First-principles data

formula	symmetry	experiment	method	remark	result
CsDyS2	No. 194	-	hybrid DFT (HSE06)	4f levels left out	theoretical minimum direct band gap 3.74 eV; theoretical SOC-corrected band gap 3.01 eV
PrVO4 (praseodymium orthovanadate)	No. 88	PrVO4 (I41/amd): density = 4820 kg/m³	DFT (r2SCAN)	-	ρ_calc 5.39 g/cm³; E_compound − E_competing phases 16 meV per atom